DFT results

At the r2SCAN+rVV10 level, the band of the symmetric Si-Cl stretch of Cl bonded to Si (mixed with the motion of the slab's own bonds; skeletal bend at Si bonded to three Cl and O; one mode per cell) at the reacting site before the step O-H* + O-SiCl3* → (O)2SiCl2* + HCl (earlier: SiCl4 binds at O-H and loses Cl as HCl) on amorphous SiO2 surface with 4.1 OH groups per nm² (supercell cross-section 1.5 nm²) (remark: not checked against measurements; one small patch, and a learned potential made the glass; less sure, as it couples to atoms that were held) shows an infrared intensity (per cell, field normal to the surface) of 15 km/mol.

According to DFT (PBEsol), the band of the wag of NH2 bonded to Si (one mode per cell) at the reacting site after the step NH3(g) → NH2* + H* (at the two atoms of one dimer (bare Si and bare Si)) on Si(001)-2×1 surface without adsorbates (supercell cross-section 2.4 nm²) (remark: not checked against measurements; the product may have lower forms; rough, from few k-points) has an infrared intensity (per cell, summed over both in-plane directions) of 110 km/mol.

According to DFT (PBEsol), the band of the bend of OH bonded to Hf (mixed with the bend of OH bonded to two Hf; the lower in wavenumber of 2 such; one mode per cell) on amorphous HfO2 with 6.7 OH per nm² (1.2 nm² cell) (remark: not checked against measurements; one small patch, and a learned potential made the glass; rough, from few k-points) has an infrared intensity (per cell, summed over both in-plane directions) of 84 km/mol.

According to rev-vdW-DF2, the band of the symmetric N-H stretch of hydrogen-bonded NH2 bonded to Si (one mode per cell) at the reacting site after the step N-H* + MoCl5 → N-MoCl4* + HCl on β-Si3N4(0001) (NH2: 6.0 nm⁻², NH: 6.0 nm⁻²) (supercell cross-section 1.5 nm²) (remark: not checked against measurements; the product may have lower forms) has an infrared intensity (per cell, field normal to the surface) of 14 km/mol.

According to r2SCAN+rVV10, the band of the antisymmetric C-H stretch of CH2 bonded to C and N (2 modes per cell) at the reacting site after the step Ge-H* + Hf(NEtMe)4 → Ge-Hf(NEtMe)3* + HNEtMe on dimerized Ge(100) slab (2×1 reconstruction, one terminal H per dimer atom) (supercell cross-section 1.3 nm²) (remark: not checked against measurements; this method's intensities are noisy on Si and Ge, and weak ones by twofold or more; the product may have lower forms) has an infrared intensity (per cell, field normal to the surface) of 27 km/mol.

According to r2SCAN+rVV10, the band of the O-H stretch of hydrogen-bonded OH bonded to two Al (the higher in wavenumber of 2 such; one mode per cell) at the reacting site after the step O-H* + Hf(MeCp)2Me(OMe) → O-Hf(MeCp)2(OMe)* + CH4 on (0001)-oriented α-Al2O3 with a hydroxylated surface (15.3 bridging OH sites/nm²) (supercell cross-section 1.4 nm²) (remark: not checked against measurements; the product may have lower forms) has an infrared intensity (per cell, field normal to the surface) of 140 km/mol.

At the DFT (PBEsol) level, the band of the scissor of NH2 bonded to Al (one mode per cell) at the reacting site after the step N-H* + Hf(NEtMe)4 → N-Hf(NEtMe)3* + HNEtMe on AlN(10-10), with one NH2 on each top Al and one H on each top N (0.9 nm² cell) (remark: not checked against measurements; the product may have lower forms; rough, from few k-points) shows an infrared intensity (per cell, summed over both in-plane directions) of 40 km/mol.

At the DFT (PBEsol) level, the band of the bend of SiH bonded to two C and Si (the higher in wavenumber of 2 such; one mode per cell) at the reacting site after the step CH3(g) + H* → CH4(g) (at a surface Si atom) on H-covered 3C-SiC(001)-2×1 (supercell cross-section 1.5 nm²) (remark: not checked against measurements; the product may have lower forms; less sure, as it couples to atoms that were held) shows an infrared intensity (per cell, field normal to the surface) of 0.0 km/mol.